Simulation summary

At the r2SCAN level, an In atom (bonded to 5 O and 1 H; to 6 O without the defect; 2.30 Å from the defect) at an O vacancy holding one H (charge +1; as H on metal; the missing O was bonded to 2 In, 1 Ga and 1 Zn; nearest metals Ga at 1.8 Å, In at 2.2 Å, In at 2.3 Å, Zn at 2.4 Å and In at 3.6 Å) in a-InGaZnO$_{4}$ (cooling rate 270 K/ps) (remark: not checked against measurements; a learned potential made the glass; without the cell's charged background, about 0.2 eV higher per unit of positive charge; with the core hole its sign may differ) shows an In 1s binding energy shift in the initial-state approximation, relative to the In mean in the pristine film of 0.62 eV and a ΔE$_{B}$(In 1s, initial state) with respect to the same site in the defect-free cell of 0.53 eV.